DFT results

GdPd2Si (Pnma) by r2SCAN meta-GGA → shortest Pd–Si distance 2.49 Å, shortest Gd–Pd distance 2.97 Å
Ni12AlB5 (Immm) by r2SCAN meta-GGA → B–B nearest-neighbor distance 1.78 Å, shortest Ni–B distance 1.98 Å, shortest Ni–Al distance 2.39 Å